With r2SCAN meta-GGA, we obtain for tetragonal Pd8Fe3 (I4/mmm) a net spin moment of 1.10 Bohr magnetons per atom.

With r2SCAN+U, with HSE06's ε∞, we obtain for monoclinic Ni3Mo2O11Te (C2/m) a static dielectric constant of 9.1.

With r2SCAN meta-GGA, we obtain for monoclinic Mo3ThK2O12 (C2/c) a phonon thermal conductivity κph in the direction where it is highest, from the Boltzmann equation with r2SCAN at 300 K of 1.44 W/(m K) and a relative increase in r²SCAN κ_lat at T = 300 K on removing phonon-isotope scattering of 0.4 %.

With r2SCAN+rVV10, we obtain for tetragonal ZrSc3O (P4/mmm) a G of 38 GPa and an elastic modulus (E) of 99 GPa.